Simulation summary

## YHBrI (P63mc), +2% uniaxial strain along [0001], other dimensions held
r2SCAN+D3(BJ) results
remark: without LO-TO splitting
top zone-centre optical mode: 1011 cm⁻¹

## ordered Ga0.2Al0.8N (Immm), -1.5% axial strain in the [010] direction
r2SCAN meta-GGA results
mean atomic volume: 8.4 Å3/atom

## Ti4PAsBiSb (P2/m), +3% equibiaxial strain in (001)
GGA-PBEsol results
D(E) averaged from about 0.2 eV below to about 0.2 eV above E_F: 0.623 states/eV per atom
strain energy: 15.30 meV atom⁻¹
mean biaxial stress (tension positive): 4.319 GPa

## Lu2TeS (R-3m)
HSE06 hybrid DFT results
lowest zone-centre optic mode frequency (negative when imaginary): 101.5 cm⁻¹